Q: What does rev-vdW-DF2 give for an ordered monolayer of the carboxylic acid C11H5F17O2 (R-COOH → RCOO* + ½ H2, R = 1H,1H,2H,2H-perfluorodecyl) on bare Co(0001) (3.81 molecules per nm², 2 per cell)?
A: The no. of gauche bonds in tails is 0 per cell, the mean number of surface anchoring bonds is 2 per molecule and the mean bonding distance between oxygen in the molecule and cobalt in the surface is 1.98 Å.

Task: estimate the rev-vdW-DF2 result for an ordered monolayer of the amine C10H6F17N (R-NH2 → RNH2*, R = 1H,1H,2H,2H-perfluorodecyl) on bare Ta(110) (2.61 molecules per nm², 1 per cell).
Answer: no. of gauche bonds in tails 0 per cell, mean number of surface anchoring bonds 1 per molecule and distance from the adsorbed molecule's N to the surface Ta it is bonded to 2.34 Å

Task: estimate the rev-vdW-DF2 result for an ordered monolayer of the thiol C4H10S (R-SH → RS* + ½ H2, R = butyl) on bare Ti(0001) (3.85 molecules per nm², 2 per cell) (remark: r2SCAN+rVV10's magnetism here may be an artefact; without spin, though the layer may be magnetic).
Answer: no. of gauche bonds in tails 0 per cell, mean number of surface anchoring bonds 4 per molecule and mean bonding distance between sulfur in the molecule and titanium in the surface 2.55 Å

Task: estimate the rev-vdW-DF2 result for an ordered monolayer of the sulfonic acid C4H10O3S (R-SO3H → RSO3* + ½ H2, R = butyl) on unmodified platinum (111) (Γ = 3.75 molecules nm⁻², 1/cell).
Answer: no. of gauche bonds in tails 0 per cell, mean number of surface anchoring bonds 2 per molecule and mean bonding distance between oxygen in the molecule and platinum in the surface 2.14 Å

Q: What does rev-vdW-DF2 give for an ordered monolayer of the thiol C12H26S (R-SH → RS* + ½ H2, R = dodecyl) on uncoated ZrN(100) substrate (Γ = 3.82 molecules nm⁻², 2/cell)?
A: The no. of gauche bonds in tails is 0 per cell, the mean number of surface anchoring bonds is 2 per molecule and the mean bonding distance between sulfur in the molecule and zirconium in the surface is 2.74 Å.

Task: estimate the rev-vdW-DF2 result for an ordered monolayer of the sulfonic acid C8H18O3S (R-SO3H → RSO3* + ½ H2, R = octyl) on bare Rh(111) (4.6 molecules per nm², 2 per cell).
Answer: no. of gauche bonds in tails 0 per cell, mean number of surface anchoring bonds 2.5 per molecule and mean bonding distance between oxygen in the molecule and rhodium in the surface 2.18 Å

Q: What does rev-vdW-DF2 give for an ordered monolayer of the carboxylic acid C13H26O2 (R-COOH → RCOO* + H*, R = dodecyl, H* on a surface anion) on bare AlN(10-10) (3.24 molecules per nm², 1 per cell)?
A: The no. of gauche bonds in tails is 0 per cell, the mean number of surface anchoring bonds is 2 per molecule and the mean bonding distance between oxygen in the molecule and aluminum in the surface is 1.89 Å.

Task: estimate the rev-vdW-DF2 result for an ordered monolayer of the carboxylic acid C13H26O2 (R-COOH → RCOO* + ½ H2, R = dodecyl) on unmodified niobium (110) (Γ = 4.34 molecules nm⁻², 1/cell) (remark: a carboxylate has bent over, and binds through its carbon too).
Answer: no. of gauche bonds in tails 0 per cell, mean number of surface anchoring bonds 9 per molecule, mean bonding distance between oxygen in the molecule and niobium in the surface 2.31 Å and mean bonding distance between carbon in the molecule and niobium in the surface 2.50 Å

Task: estimate the rev-vdW-DF2 result for an ordered monolayer of the alcohol C4H10O (R-OH → RO* + H*, R = butyl, H* on a surface anion) on uncoated RuO2(110) substrate (Γ = 3.4 molecules nm⁻², 2/cell) (remark: r2SCAN+rVV10's magnetism here may be an artefact; without spin, though the layer may be magnetic).
Answer: no. of gauche bonds in tails 0 per cell, mean number of surface anchoring bonds 1 per molecule and mean bonding distance between oxygen in the molecule and ruthenium in the surface 1.97 Å

Q: What does rev-vdW-DF2 give for an ordered monolayer of the sulfonic acid C10H5F17O3S (R-SO3H → RSO3* + ½ H2, R = 1H,1H,2H,2H-perfluorodecyl) on uncoated RuAl(110) substrate (Γ = 2.66 molecules nm⁻², 1/cell) (remark: r2SCAN+rVV10's magnetism here may be an artefact)?
A: The no. of gauche bonds in tails is 0 per cell, the mean number of surface anchoring bonds is 3 per molecule, the distance from the adsorbed molecule's O to the surface Al it is bonded to is 2.01 Å and the mean bonding distance between oxygen in the molecule and ruthenium in the surface is 2.30 Å.

Task: estimate the rev-vdW-DF2 result for an ordered monolayer of the phosphonic acid C10H6F17O3P (R-PO(OH)2 → RPO3H* + H*, R = 1H,1H,2H,2H-perfluorodecyl, H* on a surface anion) on bare tetragonal SrTiO3(001), SrO-ended (2.2 molecules per nm², 2 per cell) (remark: protons moved, so the layer isn't quite the equation's product; includes a rearrangement of the surface).
Answer: no. of gauche bonds in tails 1 per cell, mean number of surface anchoring bonds 6.5 per molecule, mean bonding distance between oxygen in the molecule and strontium in the surface 2.67 Å and mean bonding distance between fluorine in the molecule and strontium in the surface 2.94 Å

Task: estimate the rev-vdW-DF2 result for an ordered monolayer of the amine C10H6F17N (R-NH2 → RNH2*, R = 1H,1H,2H,2H-perfluorodecyl) on bare Cu(110) (2.79 molecules per nm², 1 per cell).
Answer: no. of gauche bonds in tails 0 per cell, mean number of surface anchoring bonds 1 per molecule and distance from the adsorbed molecule's N to the surface Cu it is bonded to 2.08 Å

Task: estimate the rev-vdW-DF2 result for an ordered monolayer of the thiol C18H38S (R-SH → RS* + H*, R = octadecyl, H* on a surface anion) on adsorbate-free rutile-type GeO2(110) (Γ = 4.2 molecules nm⁻², 3/cell) (remark: sensitive to the slab's thickness; not every molecule is bonded to the surface; protons moved, so the layer isn't quite the equation's product).
Answer: no. of gauche bonds in tails 1 per cell, mean number of surface anchoring bonds 0.67 per molecule and mean bonding distance between sulfur in the molecule and germanium in the surface 2.31 Å

Task: estimate the rev-vdW-DF2 result for an ordered monolayer of the alcohol C12H26O (R-OH → RO* + H*, R = dodecyl, H* on a surface anion) on adsorbate-free β-phase Ga2O3(010) (Γ = 4.37 molecules nm⁻², 3/cell).
Answer: no. of gauche bonds in tails 0 per cell, mean number of surface anchoring bonds 1.33 per molecule and mean bonding distance between oxygen in the molecule and gallium in the surface 1.92 Å

Q: What does rev-vdW-DF2 give for an ordered monolayer of the thiol C11H25NS (R-SH → RS* + ½ H2, R = 11-aminoundecyl) on bare W(110) (4.04 molecules per nm², 2 per cell)?
A: The no. of gauche bonds in tails is 0 per cell, the mean number of surface anchoring bonds is 3.5 per molecule and the mean bonding distance between sulfur in the molecule and tungsten in the surface is 2.61 Å.